Computed values

PrB2C2 (space group P4/mbm), (112) surface; r2SCAN; surface energy: 1.77 J m⁻²
(102) Mo2Tc surface (space group I4/mmm, tetragonal); r2SCAN+rVV10; surface energy: 3.41 J m⁻²
(NO2)NbF6 (space group Cmmm), (011) surface; r2SCAN+rVV10; surface energy: 0.27 J m⁻²
(100) In4Bi3 surface (space group P2_1/m, monoclinic); r2SCAN+rVV10; surface energy: 0.54 J m⁻²
(001) ZrGeAs surface (space group P4/nmm, tetragonal); r2SCAN; surface energy: 0.77 J m⁻²
Ba2AlTaO6 (space group Fm-3m), (110) surface; r2SCAN; surface energy: 1.20 J m⁻²
(100) LuS2 surface (space group P4/nmm, tetragonal), another cut; r2SCAN+rVV10 (remark: perhaps lowered by a distortion); surface energy: 1.06 J m⁻²
(021) SrIr2O6 surface (space group C2/m, monoclinic); r2SCAN; surface energy: 0.91 J m⁻²